Simulation summary

1. amorphous-phase InGaZnO4, 19 O atoms (those within 4 Å of the defect) at an O vacancy holding one H (charge -1; as H on metal; the missing O was bonded to 2 Ga and 1 Zn; nearest metals In at 2.0 Å, In at 2.1 Å, In at 2.4 Å, Ga at 2.8 Å and Ga at 3.5 Å): DFT (r2SCAN) (remark: not checked against measurements; a learned potential made the glass; it may ionize in a larger cell; metals trap two of the electrons, and in HSE06 such forms are almost never as stable as charge +1; without the cell's charged background, about 0.2 eV higher per unit of positive charge) mean O 1s ΔBE (initial state, same atoms, defective minus defect-free) -0.23 eV
2. amorphous oxide with a metal composition of In:Ga:Zn = 2:1:3, 12 non-hydroxyl O atoms (those within 4 Å of the defect) at interstitial H (charge -1; as a hydroxyl; nearest metals Ga at 2.4 Å, Zn at 2.5 Å, Zn at 2.5 Å, In at 2.5 Å and Zn at 2.6 Å): DFT (r2SCAN) (remark: not checked against measurements; a learned potential made the glass; it may ionize in a larger cell; metals trap two of the electrons, and in HSE06 such forms are almost never as stable as charge +1; includes a lasting rearrangement of the glass; without the cell's charged background, about 0.2 eV higher per unit of positive charge) mean O 1s ΔBE (initial state, same atoms, defective minus defect-free) -0.21 eV
3. amorphous oxide with a metal composition of In:Ga:Zn = 3:1:2, 13 non-hydroxyl O atoms (those within 4 Å of the defect) at interstitial H (charge +1; as a hydroxyl; nearest metals Zn at 2.3 Å, Ga at 2.4 Å, Zn at 2.7 Å, In at 2.8 Å and Ga at 2.9 Å): DFT (r2SCAN) (remark: not checked against measurements; a learned potential made the glass; without the cell's charged background, about 0.2 eV higher per unit of positive charge) mean O 1s ΔBE (initial state, same atoms, defective minus defect-free) 0.13 eV
4. a-Al2O3/β-Ga2O3(-201), model's 7 O atoms bonded to two Al and one Ga in the amorphous Al2O3 in a stack: PBEsol on HSE06 geometries (remark: atoms' shifts narrowly missed their lab check; one small model of the interface; the glass has partly ordered; includes this model's interface dipole) mean initial-state O 1s binding-energy shift (relative to the mean line inside the β-Ga2O3) -0.44 eV, lowest initial-state O 1s binding-energy shift (relative to the mean line inside the β-Ga2O3) -0.95 eV, highest initial-state O 1s binding-energy shift (relative to the mean line inside the β-Ga2O3) 0.16 eV
5. amorphous In2O3, 12 O atoms (those within 4 Å of the defect) at an O vacancy (charge +2; the missing O was bonded to 3 In; nearest metals In at 2.5 Å, In at 2.9 Å, In at 3.2 Å, In at 3.6 Å and In at 3.8 Å): DFT (r2SCAN) (remark: not checked against measurements; a learned potential made the glass; includes a lasting rearrangement of the glass; without the cell's charged background, about 0.2 eV higher per unit of positive charge) mean O 1s ΔBE (initial state, same atoms, defective minus defect-free) -0.02 eV
6. amorphous oxide with a metal composition of In:Ga:Zn = 2:1:1, 19 O atoms (those within 4 Å of the defect) at an O vacancy holding one H (charge -1; as H on metal; the missing O was bonded to 3 In and 1 Zn; nearest metals Ga at 1.6 Å, In at 1.7 Å, In at 2.4 Å, Zn at 3.0 Å and In at 3.6 Å): DFT (r2SCAN) (remark: not checked against measurements; a learned potential made the glass; metals trap two of the electrons, and in HSE06 such forms are almost never as stable as charge +1; without the cell's charged background, about 0.2 eV higher per unit of positive charge) mean O 1s ΔBE (initial state, same atoms, defective minus defect-free) -0.05 eV
7. a-In-Zn-O (cation ratio In:Zn = 1:3), 18 O atoms (those within 4 Å of the defect) at an O vacancy holding one H (charge -1; as H on metal; the missing O was bonded to 3 In and 1 Zn; nearest metals In at 1.7 Å, Zn at 2.0 Å, Zn at 2.2 Å, Zn at 2.7 Å and Zn at 3.0 Å): DFT (r2SCAN) (remark: not checked against measurements; a learned potential made the glass; it may ionize in a larger cell; metals trap two of the electrons, and in HSE06 such forms are almost never as stable as charge +1; without the cell's charged background, about 0.2 eV higher per unit of positive charge) mean O 1s ΔBE (initial state, same atoms, defective minus defect-free) 0.03 eV
8. amorphous oxide with a metal composition of In:Ga:Zn = 1:1:2, 13 O atoms (those within 4 Å of the defect) at interstitial H (charge -1; as H on metal; nearest metals Ga at 1.6 Å, Zn at 2.1 Å, Ga at 2.6 Å, Zn at 2.7 Å and Ga at 3.1 Å): DFT (r2SCAN) (remark: not checked against measurements; a learned potential made the glass; usually not the lowest form at this charge; without the cell's charged background, about 0.2 eV higher per unit of positive charge) mean O 1s ΔBE (initial state, same atoms, defective minus defect-free) -0.07 eV
9. amorphous oxide with a metal composition of In:Ga:Zn = 1:3:6, 10 O atoms (those within 4 Å of the defect) at an O vacancy (charge +2; the missing O was bonded to 2 Ga and 1 Zn; nearest metals Ga at 1.8 Å, Zn at 2.0 Å, Ga at 2.7 Å, Zn at 3.0 Å and Zn at 3.5 Å): DFT (r2SCAN) (remark: not checked against measurements; a learned potential made the glass; includes a lasting rearrangement of the glass; without the cell's charged background, about 0.2 eV higher per unit of positive charge) mean O 1s ΔBE (initial state, same atoms, defective minus defect-free) 0.03 eV
10. amorphous oxide with a metal composition of In:Ga:Zn = 5:1:6, 90 O atoms, sample 1, generated by quenching, no defect introduced: DFT (r2SCAN) (remark: not checked against measurements; a learned potential made the glass) O 1s XPS binding energy shift from the all-O average (initial-state approximation, mean of the 6 sites coordinated to 4 In) -0.03 eV, initial-state O 1s core-level shift (CLS) averaged over the 4 sites bonded to 1 In, 1 Ga and 1 Zn and referenced to the mean binding energy of all O sites -0.05 eV, initial-state O 1s core-level shift (CLS) averaged over the 4 sites bonded to 1 In, 1 Ga and 2 Zn and referenced to the mean binding energy of all O sites 0.40 eV, O 1s XPS binding energy shift from the all-O average (initial-state approximation, mean of the 14 sites bonded to 1 In and 3 Zn) -0.04 eV, O 1s XPS binding energy shift from the all-O average (initial-state approximation, mean of the 4 sites coordinated to 4 Zn) -0.12 eV
11. amorphous oxide with a metal composition of In:Ga:Zn = 2:1:2, 12 non-hydroxyl O atoms (those within 4 Å of the defect) at interstitial H (charge -1; as a hydroxyl; nearest metals Ga at 2.4 Å, Zn at 2.4 Å, Zn at 2.6 Å, Zn at 2.7 Å and Zn at 2.9 Å): DFT (r2SCAN) (remark: not checked against measurements; a learned potential made the glass; metals trap two of the electrons, and in HSE06 such forms are almost never as stable as charge +1; includes a lasting rearrangement of the glass; without the cell's charged background, about 0.2 eV higher per unit of positive charge) mean O 1s ΔBE (initial state, same atoms, defective minus defect-free) -0.11 eV
12. a-Ga-Zn-O (cation ratio Ga:Zn = 2:1), 15 non-hydroxyl O atoms (those within 4 Å of the defect) at an O vacancy holding two H (charge +2; as one H on metal and a hydroxyl; the missing O was bonded to 3 Ga; nearest metals Ga at 1.6 Å, Ga at 2.0 Å, Ga at 2.7 Å, Ga at 3.4 Å and Ga at 3.4 Å): DFT (r2SCAN) (remark: not checked against measurements; a learned potential made the glass; includes a lasting rearrangement of the glass; without the cell's charged background, about 0.2 eV higher per unit of positive charge) mean O 1s ΔBE (initial state, same atoms, defective minus defect-free) 0.00 eV
13. TiN(001)/monoclinic ZrO2(010)/TiN(001) capacitor with excess oxygen (5.5 atoms/nm²), model's 49 O atoms bonded to four Zr in the monoclinic ZrO2(010) in a stack: PBEsol on r²SCAN geometries (remark: atoms' shifts narrowly missed their lab check; one small model of the interface; the shift's zero is unsure by a few tenths of an eV) mean O 1s binding energy shift in the initial-state approximation with respect to the average line position in monoclinic ZrO2(010) at 3 to 5.5 Å from the metal 0.21 eV, minimum initial-state O 1s core-level shift relative to the mean line position 3 to 5.5 Å from the metal in monoclinic ZrO2(010) 0.02 eV, maximum initial-state (IS) O 1s core-level binding-energy shift, with zero at the mean line 3–5.5 Å into the monoclinic ZrO2(010) from the metal 0.36 eV
14. amorphous In-Ga-Zn oxide (In:Ga:Zn = 1:4:1), 15 O atoms (those within 4 Å of the defect) at an O vacancy holding one H (charge -1; as H on metal; the missing O was bonded to 1 In and 2 Ga; nearest metals Ga at 1.5 Å, In at 1.6 Å, Ga at 2.3 Å, Ga at 3.3 Å and Zn at 3.6 Å): DFT (r2SCAN) (remark: not checked against measurements; a learned potential made the glass; metals trap two of the electrons, and in HSE06 such forms are almost never as stable as charge +1; without the cell's charged background, about 0.2 eV higher per unit of positive charge) mean O 1s ΔBE (initial state, same atoms, defective minus defect-free) -0.13 eV
15. amorphous In-Ga-Zn oxide (In:Ga:Zn = 1:1:4), 12 non-hydroxyl O atoms (those within 4 Å of the defect) at interstitial H (charge +1; as a hydroxyl; nearest metals Zn at 2.5 Å, Zn at 2.5 Å, In at 2.6 Å, Zn at 2.7 Å and In at 2.7 Å): DFT (r2SCAN) (remark: not checked against measurements; a learned potential made the glass; includes a lasting rearrangement of the glass; without the cell's charged background, about 0.2 eV higher per unit of positive charge) mean O 1s ΔBE (initial state, same atoms, defective minus defect-free) 0.06 eV
16. a-In-Zn-O (cation ratio In:Zn = 1:5), 10 non-hydroxyl O atoms (those within 4 Å of the defect) at interstitial H (charge -1; as a hydroxyl; nearest metals Zn at 2.4 Å, Zn at 2.5 Å, Zn at 2.5 Å, Zn at 2.6 Å and Zn at 2.7 Å): DFT (r2SCAN) (remark: not checked against measurements; a learned potential made the glass; metals trap two of the electrons, and in HSE06 such forms are almost never as stable as charge +1; includes a lasting rearrangement of the glass; without the cell's charged background, about 0.2 eV higher per unit of positive charge) mean O 1s ΔBE (initial state, same atoms, defective minus defect-free) 0.04 eV